[DFT (PBEsol)] Zn4SeS3 in P-43m, no. 215: ρ_calc = 4.532 g/cm3, mean nearest-neighbour (NN) spacing = 2.341 Å, unit-cell parameter a = 5.429 Å, average distance between Se and its 4 nearest neighbours = 2.413 Å, average distance between S and its 4 nearest neighbours = 2.331 Å
[DFT (PBEsol)] Ca2SeS in P4/mmm: ρ_calc = 3.321 g/cm3, mean nearest-neighbour (NN) spacing = 2.881 Å, average distance between S and its 6 nearest neighbours = 2.881 Å, average distance between Se and its 6 nearest neighbours = 2.881 Å
[DFT (PBEsol)] InTi3Ge in Pm-3m, no. 221: ρ_calc = 5.422 g/cm3, mean nearest-neighbour (NN) spacing = 2.525 Å, unit-cell parameter a = 4.663 Å, ⟨dNN⟩ (Ge site, 6-fold coordination) = 2.331 Å
[DFT (PBEsol)] HfTiCAs in P4/mmm, no. 123: ρ_calc = 8.677 g/cm3, mean nearest-neighbour (NN) spacing = 2.384 Å, unit-cell parameter a = 3.546 Å, unit-cell parameter c = 4.769 Å, ⟨dNN⟩ (As site, 6-fold coordination) = 2.466 Å
[DFT (PBEsol)] niobium arsenide in P-6m2, no. 187: ρ_calc = 8.128 g/cm3, mean nearest-neighbour (NN) spacing = 2.609 Å, unit-cell parameter a = 3.381 Å, unit-cell parameter c = 3.463 Å, ⟨dNN⟩ (As site, 6-fold coordination) = 2.609 Å [experimental value: NbAs (tetragonal, I41md): density 7.93 g/cm³]
[DFT (PBEsol)] cubic gallium(III) arsenide, -0.5% uniaxial deformation along [110]: ρ_calc = 5.302 g/cm3, mean nearest-neighbour (NN) spacing = 2.449 Å, shortest As–neighbor distance in the first coordination shell = 2.449 Å, maximum first-shell bond length around arsenic = 2.452 Å, average lateral strain = 0.110 % [experimental value: unstrained GaAs (zincblende, F-43m): density 5.316 g/cm³ (300 K)]
[DFT (PBEsol)] cubic BAs in F-43m: ρ_calc = 5.212 g/cm3, mean nearest-neighbour (NN) spacing = 2.070 Å, unit-cell parameter a = 4.781 Å, ⟨dNN⟩ (As site, 4-fold coordination) = 2.070 Å [experimental value: density 5.22 g/cm³ (zincblende, 300 K), a = 4.777 Å]
[DFT (PBEsol)] rock-salt zirconium monoboride in Fm-3m, no. 225: ρ_calc = 5.896 g/cm3, mean nearest-neighbour (NN) spacing = 2.431 Å, unit-cell parameter a = 4.862 Å, ⟨dNN⟩ (B site, 6-fold coordination) = 2.431 Å [experimental value: density 6.48 g/cm³ (X-ray density), a = 4.65 Å (face-centered cubic, X-ray diffraction)]